Simulation summary

We ran optB86b-vdW on SrCaZr2N4 (Imma) (remark: doubtful: it includes the strain energy of another functional's geometry) and found that its alloy formation enthalpy from the Imma parent compounds CaZrN$_{2}$ and SrZrN$_{2}$ is 62.48 meV/atom.